Mn4Co8Pb3Sb (Pm-3m)
functional: SevenNet-0 (machine-learned potential)
atomic volume: 14.0 Å^3/atom

MoAlSb (I4mm), (100) surface, 6.9 Å film
functional: PBEsol
work function Φ: 4.38 eV